When monoclinic GaAlFe<sub>2</sub>K<sub>2</sub>H<sub>12</sub> (C2, No. 5) is calculated with PBEsol, the KFeAlH<sub>6</sub>–KFeGaH<sub>6</sub> mixing energy (P312 endmembers as reference) is -0.265 meV atom⁻¹.